DFT results

1. orthorhombic Pd₂GeSi [Pmc2₁, No. 26]: PET-OMat-S (machine-learned potential) VRH shear modulus G 45.18 GPa, E_VRH 121.7 GPa
2. R-Nb2O5 [C2/m], (100) surface, 19.5 Å film: GGA-PBE E_surf 0.6 J/m^2
3. MoSeTe [P-6m2], neutral Te-on-Mo antisite (next to 6 Se), 24-atom cell: rev-vdW-DF2 average displacement of first-nearest-neighbor atoms away from the defect site 0.151 Å, largest atomic shift in the host crystal 0.185 Å
4. cubic CsBi₂ [Fd-3m, No. 227], Sb(Bi), 1/16 substitution: PET-OMAD-S (machine-learned potential) substitutional energy 0.1 eV
5. (010) orthorhombic HfPtSi₂ surface [Pmn2₁, No. 31], 11.5 Å thick layer: revPBE electronic density of states near the Fermi level (within about 0.2 eV) 0.562 states/eV per atom
6. orthorhombic TaW₂ [Fmmm, No. 69], Nb(W), 6.25% Nb doping, in-plane biaxial strain of -1.2%, (001) orientation (pseudocubic {110}): r²SCAN electronic density of states near the Fermi level (within about 0.4 eV) 0.511 states/eV per atom
7. Ga6AlAs7 [Cm], neutral Ga vacancy (site 2 of 6), 42-atom cell, from the pure elements: GGA-PBEsol formation enthalpy 3.1 eV
8. (10-10) trigonal Co₂NiSi₆ surface [P-3m1, No. 164], 13.1 Å thick layer: GGA-PBE work function Φ 4.8 eV